DFT results

According to PET-MAD-S 1.6+D3(BJ) (machine-learned potential), PdPbF6 (space group R-3) (+2% biaxial strain in the (0001) plane, other dimensions held) has a lowest optical phonon frequency at Γ (imaginary shown as negative) of 84.62 cm^-1.